Q: What does r²SCAN+U give for Ra2CuPoO6 (I4/mmm)?
A: The electric field gradient V_zz at Ra is 0.28 ×10²¹ V/m², the electric field gradient asymmetry η at the radium nucleus is 0.22, the electric field gradient V_zz at Cu is -17.0 ×10²¹ V/m², the electric field gradient asymmetry η at the copper nucleus is 0.01, the magnitude of the Cu quadrupole coupling constant is 90.2 MHz and the highest NQR transition frequency for Cu is 45.1 MHz.

Q: What does DFT (r2SCAN) give for K2Ti(BO3)2 (R-3m)?
A: The ΔH_f is -2.72 eV/atom.

Task: estimate the DFT (r2SCAN) result for CaY2MgO (P4/mmm).
Answer: L* value 76, CIELAB a* -1, CIELAB b* (+ yellow, − blue) -4 and C* 4

Task: estimate the r²SCAN+rVV10 result for C12H10Cl2HgN2O4 (P-1).
Answer: E above hull 214 meV/atom, cohesive energy per atom 4.89 eV/atom, theoretical density 2.55 g/cm³ and formation energy with SOC -0.366 eV/atom

Q: What does DFT (r2SCAN) give for MgSnTeO6 (P-31c)?
A: The average Bader volume of Mg is 5.2 Å³, the average Bader volume of Sn is 9.9 Å³, the average Bader volume of Te is 8.4 Å³ and the average Bader volume of O is 13.7 Å³.

Q: What does DFT (r2SCAN) give for Gd3YAu4 (Pmm2)?
A: The electric field gradient V_zz at Y is -1.02 ×10²¹ V/m² and the electric field gradient asymmetry η at the yttrium nucleus is 0.80.

Q: What does DFT (r2SCAN) give for Y4CoAu (P-1)?
A: The g(E_F) is 0.72 per eV per atom.

Q: What does r²SCAN+rVV10 give for C36H30I2P2Pd (P-1)?
A: The average Bader volume of Pd is 22.4 Å³, the average Bader volume of C is 11.7 Å³, the average Bader volume of P is 10.2 Å³, the average Bader volume of H is 6.7 Å³ and the average Bader volume of I is 48.3 Å³.

Task: estimate the r²SCAN+rVV10 result for Cs5H4Br (C2/m).
Answer: nearest-neighbour Cs–H distance 3.11 Å and nearest-neighbour Cs–Br distance 3.47 Å

Q: What does r²SCAN with spin–orbit coupling give for InGaS3 (C2/m)?
A: The valence-band spin splitting Δ_v is 0.00 meV, the α (VB spin splitting) is 0.00 eV Å, the CB spin splitting is 0.00 meV and the conduction band spin splitting parameter α_c is 0.00 eV Å.

Task: estimate the r²SCAN+rVV10 result for C6H18SSi2 (C2/c).
Answer: average Bader volume of Si 4.8 Å³, average Bader volume of C 14.5 Å³, average Bader volume of H 7.3 Å³ and average Bader volume of S 33.8 Å³

Q: What does r²SCAN+rVV10 give for KLaMnTe3 (Cmcm)?
A: The average Bader volume of K is 23.0 Å³, the average Bader volume of La is 23.3 Å³, the average Bader volume of Mn is 16.6 Å³ and the average Bader volume of Te is 49.8 Å³.

Q: What does DFT (r2SCAN) give for BaYCo4P4 (P4/mmm)?
A: The electric field gradient V_zz at Co is -1.85 ×10²¹ V/m², the electric field gradient asymmetry η at the cobalt nucleus is 0.85, the magnitude of the Co quadrupole coupling constant is 18.8 MHz and the highest NQR transition frequency for Co is 3.72 MHz.

Q: What does r²SCAN+rVV10 give for Sr2YScSe4 (P2/m)?
A: The free-carrier plasma frequency is 3.80 eV, the rms electron group velocity at E_F is 5.63 ×10⁵ m/s, the bulk resistivity × electron mean free path is 20.2 ×10⁻¹⁶ Ω m², the minimum plasma frequency is 3.22 eV, the plasma frequency along the direction where it is highest is 4.12 eV and the best-axis ρλ is 17.5 ×10⁻¹⁶ Ω m².

Task: estimate the DFT (r2SCAN) result for Sc3RuSi3 (Pnma).
Answer: bulk modulus K 127 GPa

Q: What does r²SCAN+U give for Ba2V3HP6O22 (P-1)?
A: The Ba 5p orbital occupancy per atom is 6.0, the occupied Ba 5p band center relative to the valence band maximum is -12.10 eV, the V 3d orbital occupancy per atom is 3.0, the occupied V 3d band center relative to the valence band maximum is -2.36 eV, the H 1s orbital occupancy per atom is 0.4 and the occupied H 1s band center relative to the valence band maximum is -9.62 eV.

Task: estimate the r²SCAN+U result for Cu3Mn(PO4)4 (Pm).
Answer: mean atoms-in-molecules (AIM) charge on Cu 1.40 e, mean atoms-in-molecules (AIM) charge on Mn 1.97 e, mean atoms-in-molecules (AIM) charge on P 3.87 e and mean atoms-in-molecules (AIM) charge on O -1.35 e

Q: What does r²SCAN+rVV10 give for C18H18N2 (P-1)?
A: The electric field gradient V_zz at N is -10.4 ×10²¹ V/m², the electric field gradient asymmetry η at the nitrogen nucleus is 0.48, the magnitude of the N quadrupole coupling constant is 5.15 MHz and the highest NQR transition frequency for N is 4.48 MHz.

Task: estimate the DFT (r2SCAN) result for Fe2RuIr6 (P-1).
Answer: stiffness coefficient c11 521 GPa, stiffness coefficient c12 200 GPa, stiffness coefficient c13 178 GPa, stiffness coefficient c22 534 GPa, stiffness coefficient c23 196 GPa and stiffness coefficient c33 546 GPa

Q: What does DFT (r2SCAN) give for NaTl-type LiZn (Fd-3m)?
A: The modulus of rigidity (G) is 29.6 GPa, the modulus of elasticity is 73.6 GPa, the ν is 0.24, the theoretical density is 4.24 g/cm³, the bulk modulus of elasticity is 47.6 GPa and the universal elastic anisotropy index is 2.6.

Task: estimate the DFT (r2SCAN) result for ZrNiAl2 (Cmcm).
Answer: intensity reflection coefficient at 450 nm 46 %, intensity reflection coefficient at 550 nm 52 %, intensity reflection coefficient at 633 nm 55 % and intensity reflection coefficient at 650 nm 55 %

Task: estimate the DFT (r2SCAN) result for the 119Sn Mössbauer spectrum of WNi12Sn3 (P4/mmm).
Answer: mean isomer shift δ with respect to CaSnO3 or SnO2 1.36 mm/s

Task: estimate the DFT (r2SCAN) result for LaY2GaN (P4/mmm).
Answer: stiffness coefficient c11 175 GPa, stiffness coefficient c12 52.0 GPa, stiffness coefficient c13 34.2 GPa, stiffness coefficient c33 174 GPa, stiffness coefficient c44 44.6 GPa and stiffness coefficient c66 71.3 GPa

Q: What does r²SCAN+rVV10 give for Tl5PS4Br2 (Amm2)?
A: The Tl 6s orbital occupancy per atom is 1.9, the occupied Tl 6s band center relative to the valence band maximum is -4.27 eV, the Tl 6p orbital occupancy per atom is 0.9, the P 3p orbital occupancy per atom is 2.8, the S 3p orbital occupancy per atom is 4.5 and the occupied S 3p band center relative to the valence band maximum is -2.47 eV.